Calculated properties

the [MoO3(C2H2O3)]²⁻ anion in water (trigonal bipyramidal, singlet, ligand bound by 1 alcohol O and 1 carboxyl O; ligand, in any protonation state: glycolate) was studied in B3LYP-D4/C-PCM with 12 explicit outer waters, where its mean bond length from Mo to the ligand's alcohol O equals 1.978 Å, its average Mo–O(carboxyl) bond length equals 2.298 Å, its ⟨r(Mo–O_oxo)⟩ equals 1.746 Å, its H-bond count with outer waters (solute as donor) equals 0.00 and its number of H-bonds accepted by the solute from the outer waters equals 7.